DFT results

formula & space group & system & method & F LVM energy (lowest of 3 modes, fixed host) [meV] & second-lowest of the three local vibrational mode energies of F (host atoms fixed) [meV] & energy of the highest of the three local vibrational modes of F in a frozen host lattice [meV] \\
\hline
tungsten disilicide & I4/mmm & F at a vacancy trap on the W sublattice, F coordinated by 1 Si & r2SCAN & 31 & 31 & 67 \\